| compound | system | method | remark | result |
|---|---|---|---|---|
| hydroxylated ZrO₂(1̄11) in the monoclinic phase, with 4.5 bridging OH/nm² | reaction [C2H5O]* + HfCl4 → Cl* + [C2H5O]HfCl3* at a full inhibitor layer of ethanol (bound by EtOH + OH* → C2H5O* + H2O; 4.5 per nm²), 1.33 nm² supercell, gas pressure 10 Pa | transition-state theory on rev-vdW-DF2//r2SCAN+rVV10 | not checked against measurements; from a constrained structure, not a true saddle; in the adsorbed product the ligand only bridges to the surface; other bonds change too; the separated products may be too high; with estimated vibrations | log10(r_net / s⁻¹) per site at 150 °C, competing reactions neglected 1.1; log10(r_net / s⁻¹) per site at 250 °C, competing reactions neglected 0.8; log10(r_net / s⁻¹) per site at 350 °C, competing reactions neglected 0.7 |
| amorphous SiO2 with 4.1 OH per nm² | reaction [C5H9O2]* + Mo(CO)6 → [C5H9O2]Mo(CO)5* + CO at a full inhibitor layer of pivalic acid (bound by tBuCOOH + OH* → C5H9O2* + H2O; 2.8 per nm²), less one molecule per cell,, 1.45 nm² cell, gas at 10 Pa | transition-state theory on rev-vdW-DF2//r2SCAN+rVV10 | not checked against measurements; an unconfirmed saddle; one patch of a glass that a learned potential made; the separated products may be too high; the slab has a lower form; with estimated vibrations | log10(r_net / s⁻¹) per site at 150 °C, competing reactions neglected -9.8; log10(r_net / s⁻¹) per site at 250 °C, competing reactions neglected -7.9; log10(r_net / s⁻¹) per site at 350 °C, competing reactions neglected -6.6 |
| clean Co(0001) | reaction [C6H5N]H* + CoCp2 → [C6H5N]Co(C5H5)* + CpH (CoCp2 = bis(cyclopentadienyl)cobalt) at a full inhibitor layer of aniline (bound by aniline → C6H6N* + ½ H2; 2.0 per nm²), 1.47 nm² supercell, gas pressure 10 Pa | transition-state theory on optB88-vdW//r2SCAN+rVV10 | not checked against measurements; a spectator ligand has slipped on or left its metal; its electronic state is in doubt; with estimated vibrations | log10(r_net / s⁻¹) per site at 150 °C, competing reactions neglected -8.9; log10(r_net / s⁻¹) per site at 250 °C, competing reactions neglected -7.1; log10(r_net / s⁻¹) per site at 350 °C, competing reactions neglected -6.2 |
| OH-terminated amorphous HfO₂ (6.7 OH nm⁻²) | reaction O-H* + MoO2Cl2 → O-MoOCl2(OH)*, 1.19 nm² supercell, gas pressure 10 Pa | transition-state theory on ωB97M-V//r2SCAN+rVV10 | r2SCAN+rVV10 missed its lab check on sticking probabilities; a higher saddle may lie on the way; one patch of a glass that a learned potential made; the product can fall back, so it assumes a further step that takes 1 s; with estimated vibrations | log10(r_net / s⁻¹) per site at 150 °C, competing reactions neglected -2.9; log10(r_net / s⁻¹) per site at 250 °C, competing reactions neglected -2.2; log10(r_net / s⁻¹) per site at 350 °C, competing reactions neglected -2.1; log10(r_net / s⁻¹) per site at 450 °C, competing reactions neglected -3.4 |
| OH-terminated amorphous TiO₂ (4.1 OH nm⁻²) | reaction O-H* + TiCl4 → O-TiCl3* + HCl, 1.46 nm² supercell, gas pressure 10 Pa | transition-state theory on ωB97M-V//r2SCAN+rVV10 | r2SCAN+rVV10 missed its lab check on sticking probabilities; a higher saddle may lie on the way; one patch of a glass that a learned potential made; the adsorbed molecule has a nearly broken bond | log10(r_net / s⁻¹) per site at 150 °C, competing reactions neglected 4.3; log10(r_net / s⁻¹) per site at 250 °C, competing reactions neglected 4.2; log10(r_net / s⁻¹) per site at 350 °C, competing reactions neglected 4.2; log10(r_net / s⁻¹) per site at 450 °C, competing reactions neglected 4.2 |
| OH-terminated amorphous Al₂O₃ (7.2 OH nm⁻²) | reaction MoCl5 → MoCl4* + Cl* at a full inhibitor layer of methanesulfonic acid (bound by MeSO3H + OH* → CH3SO3* + H2O; 3.6 per nm²), less one molecule per cell,, 1.11 nm² supercell, gas pressure 10 Pa | transition-state theory on optB88-vdW//r2SCAN+rVV10 | not checked against measurements; an unconfirmed saddle; one patch of a glass that a learned potential made; the product can fall back, so it assumes a further step that takes 1 s; the slab has a lower form; with estimated vibrations | log10(r_net / s⁻¹) per site at 250 °C, competing reactions neglected -0.2; log10(r_net / s⁻¹) per site at 400 °C, competing reactions neglected -3.3; log10(r_net / s⁻¹) per site at 550 °C, competing reactions neglected -5.2 |
| clean (100)-oriented TiN surface | reaction Ru(EtCp)2 → C14H17Ru* + H* (by C-H scission, on the surface's metal atoms; Ru(EtCp)2 = bis(ethylcyclopentadienyl)ruthenium) at a full inhibitor layer of butanal (bound by butanal → C4H7O* + ½ H2; 5.6 per nm²), 1.78 nm² supercell, gas pressure 10 Pa | transition-state theory on r2SCAN+rVV10 | not checked against measurements; a higher saddle may lie on the way; an unconfirmed saddle; assumes that the H is carried off; with estimated vibrations | log10(r_net / s⁻¹) per site at 150 °C, competing reactions neglected -28.3; log10(r_net / s⁻¹) per site at 250 °C, competing reactions neglected -23.1; log10(r_net / s⁻¹) per site at 350 °C, competing reactions neglected -19.5 |
| bare Ru(0001) | reaction HfCp2Cl2 → Hf(C5H5)2Cl* + Cl* (HfCp2Cl2 = dichlorobis(cyclopentadienyl)hafnium) at a full inhibitor layer of acetic acid (bound by AcOH → C2H3O2* + ½ H2; 7.6 per nm²), less one molecule per cell,, 1.57 nm² cell, gas at 10 Pa | transition-state theory on r2SCAN+rVV10 | not checked against measurements; a product has no bond to the surface, and might desorb; an unconfirmed saddle; the product can fall back, so it assumes a further step that takes 1 s; with estimated vibrations | log10(r_net / s⁻¹) per site at 150 °C, competing reactions neglected -16.2; log10(r_net / s⁻¹) per site at 250 °C, competing reactions neglected -13.6; log10(r_net / s⁻¹) per site at 350 °C, competing reactions neglected -12.4 |
| clean W(110) | reaction MoOF4 → MoF4* + O*, 1.13 nm² supercell, gas pressure 10 Pa | transition-state theory on optB88-vdW//r2SCAN+rVV10 | r2SCAN+rVV10 missed its lab check on sticking probabilities; a higher saddle may lie on the way; a structure isn't fully relaxed; the adsorbed molecule has a nearly broken bond | log10(r_net / s⁻¹) per site at 150 °C, competing reactions neglected 4.3; log10(r_net / s⁻¹) per site at 250 °C, competing reactions neglected 4.2; log10(r_net / s⁻¹) per site at 350 °C, competing reactions neglected 4.2; log10(r_net / s⁻¹) per site at 450 °C, competing reactions neglected 4.1 |
| clean Mo(110) | reaction Hf(NMe2)4 → Hf(NMe2)3* + NMe2* (Hf(NMe2)4 = tetrakis(dimethylamido)hafnium) at a full inhibitor layer of butanal (bound by butanal → C4H7O* + ½ H2; 5.9 per nm²), 1.54 nm² supercell, gas pressure 10 Pa | transition-state theory on rev-vdW-DF2//r2SCAN+rVV10 | not checked against measurements; from a constrained structure, not a true saddle; the final products' energy is unknown; with estimated vibrations | log10(r_net / s⁻¹) per site at 150 °C, competing reactions neglected -71.6; log10(r_net / s⁻¹) per site at 250 °C, competing reactions neglected -59.1; log10(r_net / s⁻¹) per site at 350 °C, competing reactions neglected -50.6 |
| β-Si₃N₄(0001) with mixed OH/NH termination (6.0 and 6.0 groups per nm², respectively) | reaction O-H* + HfCl4 → O-HfCl3* + HCl at a full inhibitor layer of (dimethylamino)trimethylsilane (bound by SiMe3(NMe2) + H* → SiC3H9* + C2H7N; 2.0 per nm²), less one molecule per cell,, 1.50 nm² supercell, gas pressure 10 Pa | transition-state theory on r2SCAN+rVV10 | not checked against measurements; from a constrained structure, not a true saddle; the slab has a lower form; with estimated vibrations | log10(r_net / s⁻¹) per site at 150 °C, competing reactions neglected -5.1; log10(r_net / s⁻¹) per site at 250 °C, competing reactions neglected -1.6; log10(r_net / s⁻¹) per site at 350 °C, competing reactions neglected 0.6 |
| native copper oxide modeled as Cu₂O(100) with 5.6 bridging OH nm⁻² | reaction O-H* + Hf(NMe2)4 → O-Hf(NMe2)3* + HNMe2 (Hf(NMe2)4 = tetrakis(dimethylamido)hafnium) at a full inhibitor layer of aniline (bound by aniline + OH* → C6H6N* + H2O; 4.2 per nm²), 1.43 nm² supercell, gas pressure 10 Pa | transition-state theory on rev-vdW-DF2//r2SCAN+rVV10 | not checked against measurements; from a constrained structure, not a true saddle; the final products' energy is unknown; with estimated vibrations | log10(r_net / s⁻¹) per site at 150 °C, competing reactions neglected -55.6; log10(r_net / s⁻¹) per site at 250 °C, competing reactions neglected -46.0; log10(r_net / s⁻¹) per site at 350 °C, competing reactions neglected -39.5 |
| Si(100)-2×1:H, with a single H on every dimer atom | reaction Si-H* + Ge2H6 → Si-GeH3* + GeH4, 1.18 nm² supercell, gas pressure 10 Pa | transition-state theory on optB88-vdW//r2SCAN+rVV10 | r2SCAN+rVV10 missed its lab check on sticking probabilities; an upper limit; with estimated vibrations | log10(r_net / s⁻¹) per site at 150 °C, competing reactions neglected -20.4; log10(r_net / s⁻¹) per site at 250 °C, competing reactions neglected -16.4; log10(r_net / s⁻¹) per site at 350 °C, competing reactions neglected -13.6; log10(r_net / s⁻¹) per site at 450 °C, competing reactions neglected -11.5 |
| bare Cu(111) | reaction Ru(tmm)(CO)3 → Ru(tmm)(CO)2* + CO* (Ru(tmm)(CO)3 = tricarbonyl(trimethylenemethane)ruthenium) at a full inhibitor layer of trichloro(propyl)silane (bound by Si(nPr)Cl3 → SiC3H7Cl2* + Cl*; 2.0 per nm²), 1.48 nm² cell, gas at 10 Pa | transition-state theory on r2SCAN+rVV10 | not checked against measurements; a spectator ligand has slipped on or left its metal; the inhibitors move aside, over an unknown barrier; the product can fall back, so it assumes a further step that takes 1 s; with estimated vibrations | log10(r_net / s⁻¹) per site at 150 °C, competing reactions neglected -29.9; log10(r_net / s⁻¹) per site at 250 °C, competing reactions neglected -26.7; log10(r_net / s⁻¹) per site at 350 °C, competing reactions neglected -24.5 |